Calculated properties

According to WC, the (100) surface of Rh2InSn in I4/mmm (8.7 Å film) has a surface formation energy of 1.1 J m⁻². At the r²SCAN level, Zr_Ti (next to 8 Al, 1 Ta and 3 Ti) in Ti₅TaAl₆ in No. 65 (1-in-15 replacement) shows an a of 5.646 Å, a b-axis lattice constant of 8.166 Å, a unit-cell edge length c of 8.488 Å, an average of the 12 shortest interatomic distances from the doping site of 2.889 Å and an atomic volume change ΔΩ/Ω0 of 1.147 %. At the r²SCAN level, Ti₈Pd₂CoCu in No. 12 shows a crystallographic density Dx of 6.462 g/cm3, a mean distance to the closest neighbouring atom of 2.665 Å, an a of 8.645 Å, a b-axis lattice constant of 8.641 Å, a unit-cell edge length c of 5.394 Å and a conventional unit cell angle β of 113.6 degrees. According to PBEsol, Rh6CuAl5 in Cmmm has a compression modulus of 214 GPa. At the optPBE-vdW level, LaRhNiSnAs in No. 129 shows a DOS near EF (about ±0.2 eV) of 0.624 states/eV per atom. According to PBEsol, a neutral Zr vacancy in CaZr2Pd9 in P4/mmm (24-atom cell, from the pure elements) has a formation energy of 5.5 eV. At the PBEsol level, neutral V_N (site 6 of 8) in In₂GaAl₅N₈ in No. 8 (periodic cell with 32 atoms) (remark: doubtful: the moment doesn't fit the electron count, so bands are partly filled on this k-mesh) shows a M_tot per cell of 0.778 μ_B and a largest single-site spin moment (m_max) of 0.054 μ_B. According to OFR2, neutral Ti_As in BaTiAs₂O₈ in No. 147 (relative to the pure elements, supercell of 36 atoms) (remark: doubtful: it includes the strain energy of another functional's geometry) has a formation energy of -3.3 eV. At the PBEsol+DMFT level, neutral V_Ni in HfCoNi₄ in No. 216 (periodic cell with 24 atoms) shows a long-time d-shell moment in the paramagnet (maximum over sites) of 1.570 μ_B and a highest instantaneous on-site magnetic moment of the d electrons of 1.825 μ_B. According to HSE06, Ni₅CuAl₄ in No. 123 (remark: doubtful) has a DOS near EF (about ±0.2 eV) of 0.312 states/eV per atom. At the HSE06 level, the (10-10) surface of MnIr3Al2 in P-3m1 (14.7 Å film) shows a total magnetic moment per atom of 0.7 μB per atom. In the lab, InP (F-43m) shows an ionisation energy of 5.65 eV ((100) face, cleaned and annealed surface, UV photoemission). According to LDA, the (100) surface of InP in P42/mnm (17.9 Å film) has an ionisation energy of 5.4 eV. At the r²SCAN level, neutral V_Ge in SrCuGe in No. 194 (relative to the pure elements, supercell of 24 atoms) shows a formation energy of 1.8 eV. According to r2SCAN+D3(BJ), a neutral Se vacancy (site 1 of 3) in In4Se3S in P-3m1 (48-atom cell) has an average displacement of first-nearest-neighbor atoms away from the defect site of -0.376 Å and a maximum host-atom displacement of 0.378 Å. At the AM05 level, Ta_Al (13-fold site) in Fe₃Al₂Si₃ in No. 2 (1-in-8 replacement) (remark: doubtful: it includes the strain energy of another functional's geometry) shows a ΔE_sub of 1.4 eV. At the PET-OMAD-S (machine-learned potential) level, neutral V_Pt (site 3 of 4) in Ca₂Pt₇CuP₃ in No. 119 (relative to the pure elements, supercell of 26 atoms) shows a formation energy of 1.4 eV.